Computed values

According to r2SCAN meta-GGA, a boron dopant on a germanium site (B$_{Ge}$) (site 2 of 2) in Ge$_2$Si$_3$C$_3$ [Pm] (1 in 8) has a DOS within ~0.4 eV of E$_F$ of 0.090 states/eV per atom.
At the r²SCAN+D4 level, an antimony dopant on a selenium site (Sb$_{Se}$) in Cd$_3$S$_2$Se [Fdd2] (1 in 4) shows an energy of substitution of 2.58 eV.